DFT results

With LDA, we obtain for single-layer GeS with the SnS-type structure (non-polar counterpart constrained to the polar unit cell, with +2% strain applied biaxially) (remark: not checked against measurements) a total-energy difference E − E(polar) of 123.70 meV per 4-atom cell.
Calculations on one added water molecule (whole or as two hydroxyls) in amorphous Ga-Zn oxide (Ga:Zn = 1:5) (at a site beside a void where it rests at charge 0 as two hydroxyls, with O bonded to Ga at 1.89 Å, Zn at 1.98 Å, and O bonded to Zn at 1.95 Å, Zn at 2.02 Å, Zn at 2.11 Å, Fermi level at the conduction band minimum, against water vapour) with DD-PBE0 (remark: a learned potential made the glass; not checked against measurements, and a related check on crystals missed; without dispersion; one site in one model) yield a formation energy in charge state 0 of -1.80 eV.
With ωB97M-V//ωB97X-D3(BJ), we obtain for gaseous GaF3(C2H4) (name: (ethylene)trifluorogallium) a cation relaxation energy, E(relaxed) − E(at neutral geometry), for a cation in loosely bound fragments of -1.80 eV.
Calculations on CHCHO* → C2H2* + O* on Ru(0001) with rev-vdW-DF2 (remark: not checked against measurements) yield a ΔrE for separately adsorbed species of -1.12 eV.
With r2SCAN+rVV10//PBE0-D3(BJ), we obtain for the gas-phase reaction Al(C2H5)2(dmap) → Al(C2H5)(dmap) + C2H5 (dmap: 1-dimethylamino-2-propoxide) (remark: not checked against measurements) a ΔHr(T = 298 K) of 305.7 kJ mol⁻¹.
Calculations on the gas-phase reaction Pt(CH2CHCH2)2 + CH3OH → Pt(CH2CHCH2)(CH3O) + CH3CHCH2 with ωB97X-D3(BJ) yield a Pt–C interatomic distance for the bond that reacts in the first reactant of 2.11 Å, a Pt-C Mayer BO (reacting bond, reactant 1) of 1.77, a Hirshfeld charge q_Pt in reactant 1 of 0.27 e, a H–O bond length (reacting bond, second reactant) of 0.96 Å and a Mayer bond order of the reacting H-O bond in the second reactant of 0.98.
Calculations on an O atom (bonded to 1 In, 1 Ga and 1 Zn; to 2 In and 1 Zn without the defect; 1.66 Å from the defect) at an O vacancy (charge +2; the missing O was bonded to 1 In, 1 Ga and 1 Zn; nearest metals Ga at 2.1 Å, In at 2.4 Å, Zn at 2.4 Å, Zn at 2.8 Å and In at 3.2 Å) in a-InGaZnO4 at a low density of 5.24 g/cm³ with r2SCAN (remark: not checked against measurements; a learned potential made the glass; without the cell's charged background, about 0.2 eV higher per unit of positive charge; with the core hole its sign may differ) yield an O 1s BE shift (initial state only) vs. mean O BE of the defect-free film of 0.00 eV and a defect-induced initial-state shift in the O 1s binding energy of the same atom of 0.18 eV.
With HSE06//r2SCAN+rVV10, we obtain for the removal of one surface atom as H2O(g) on HCl/m-HfO2(-111) at a coverage of 6.9 HCl per nm², starting from the clean surface (1.31 nm^2 surface supercell) (remark: not checked against measurements; a rebuilt layer, which a real surface needn't reach; an upper bound) a minimum removal energy over the sites sampled, any ligands coming from the surface of 1.12 eV.